Computed values

PBEsol predicts that a substitutional Pb impurity at the In site in cubic LiZrPdIn (F-43m) (1 in 8) has a computed widest gap near the Fermi level of 0.690 eV and a computed gap between filled and empty levels of 0.000 eV.
PBEsol gives the tetragonal TaNi2Al5 (100) surface (I4/mmm) (9.8 Å film) a density of states within about 0.2 eV of the Fermi level of 0.370 states/eV per atom.
r²SCAN predicts that CrRh3 (Pm-3m) has a density of states within about 0.4 eV of the Fermi level of 1.027 states/eV per atom, a spin polarisation near the Fermi level of 24.55 % and a largest spin moment on one atom of 2.866 μB.
r²SCAN gives rhombohedral ordered Ga0.5Al0.5Bi (R3m) a lattice constant a of 4.500 Å and a lattice constant c of 22.02 Å.